First-principles data

When MnFePt3Ni3 [P4mm] is calculated with rSCAN (remark: doubtful: it includes the strain energy of another functional's geometry), the formation energy per atom is -0.3 eV per atom.
We ran PBE+U on Pr₂MnRhO₆ (praseodymium manganese rhodium oxide) [P2₁/c] and found that its formation energy per atom is -2.7 eV per atom.